DFT results

When a germanium substitutional on lanthanum adjacent to a vacant oxygen site in hexagonal La2O3 in P-3m1 (charge 0, spin 1/2, on the O site with 4 La at a mean 2.39 Å, about Cs symmetry, nucleus: La with 6 O at 2.32 to 2.84 Å, 3.91 Å from the atom with the most spin) is calculated with HSE06 (remark: this charge is never the stable one; the isotropic part lacks core polarization), the principal ¹³⁹La hyperfine value (smallest in size) is 131 MHz, the principal ¹³⁹La hyperfine value (middle in size) is 131 MHz and the principal ¹³⁹La hyperfine value (largest in size) is 155 MHz.